Q: What does r2SCAN give for an O atom (bonded to 1 In, 2 Ga and 1 Zn; 3.29 Å from the defect) at an O vacancy holding one H (charge -1; as H on metal; the missing O was bonded to 1 In, 1 Ga and 1 Zn; nearest metals Ga at 1.8 Å, Zn at 2.1 Å, In at 2.6 Å, Zn at 2.7 Å and Zn at 3.3 Å) in non-crystalline InGaZnO4 (remark: not checked against measurements; a learned potential made the glass; it may ionize in a larger cell; metals trap two of the electrons, and in HSE06 such forms are almost never as stable as charge +1; includes a lasting rearrangement of the glass; without the cell's charged background, about 0.2 eV higher per unit of positive charge; with the core hole its sign may differ)?
A: The initial-state O 1s binding-energy shift (relative to its element's mean in the defect-free film) is -0.28 eV and the initial-state O 1s binding-energy shift (relative to the same atom without the defect) is -0.02 eV.